First-principles data

bare cubic-phase TaN(100) with a distortion, reaction HfCp(NMe2)3 → C11H22HfN3* + H* (by C-H scission, on the surface's metal atoms; HfCp(NMe2)3 = (cyclopentadienyl)tris(dimethylamido)hafnium), 1.54 nm² supercell
functional: r2SCAN+rVV10
remark: a structure isn't fully relaxed; the ideal slab's distortion is peculiar to this cell
Bader charge of the reacting Ta atom at the transition state: 1.87 e
Bader charge of the reacting C atom at the transition state: 0.12 e
Bader charge of the reacting H atom at the transition state: -0.21 e